DFT results

- dimerized Si(100) (2×1) carrying 0.8 F atoms/nm² on former OH sites of an adlayer of one OH and one H per dimer, with all OH lined up on one side of the row, recoil ejection of F from the surface, kick along the outward normal to the F atom, which has 1 F-Si bond to the surface and lies 0.59 Å below the highest atom, 1.18 nm² cell at 0 K: HSE06 on r2SCAN geometries (remark: the same calculation in r2SCAN missed its lab check on differences between elements' cohesive energies) unrelaxed removal energy of neutral F (all atoms fixed) 5.73 eV
- H-passivated Si0.5Ge0.5(100)-2×1 (one H on every dimer atom) after an uptake of 2.4 HCl/nm², recoil ejection of SiCl3 from the surface, kick along the outward normal to the group SiCl3 as a whole, which has 1 Si-Ge bond to the surface and whose Si lies 1.08 Å below the highest atom, 1.22 nm² cell at 0 K: PBEsol on r2SCAN geometries (remark: not checked against measurements) frozen-fragment dissociation energy for loss of neutral SiCl3 2.80 eV
- (10-10) face of β-Si3N4 with 4.5 × 10¹⁴ NH2/cm² and 4.5 × 10¹⁴ NH/cm², recoil ejection of Si(NH2) from the surface, kick along the outward normal to the group Si(NH2) as a whole, which has 3 Si-N bonds to the surface and whose Si lies 2.23 Å below the highest atom, 1.32 nm² cell at 0 K: r2SCAN+rVV10 on r2SCAN geometries (remark: not checked against measurements) frozen-fragment dissociation energy for loss of neutral Si(NH2) 12.90 eV
- α-cristobalite SiO2(101) with 4.9 OCH3 per nm², recoil ejection of O(CH3) from the surface, kick along the outward normal to the group O(CH3) as a whole, which has 1 O-Si bond to the surface and whose O lies 1.83 Å below the highest atom, 1.63 nm² cell at 0 K: RPBE on r2SCAN geometries (remark: not checked against measurements) frozen-fragment dissociation energy for loss of neutral O(CH3) 4.85 eV
- O/TiN(100) at a coverage of 2.8 atoms/nm² on the initially bare surface, recoil ejection of O from the surface, kick along the outward normal to the O atom, which has 1 O-Ti bond to the surface and is outermost, 0.71 nm² cell at 0 K: DFT (r2SCAN) (remark: not checked against measurements) unrelaxed removal energy of neutral O (all atoms fixed) 7.13 eV